Crystal; Case; Functional; Al–Al interatomic distance [angstrom]; Shortest aluminum–hydrogen distance [angstrom]
gaseous [AlH3]2; name: aluminium trihydride dimer; ωB97X-D3(BJ); 2.583; 1.574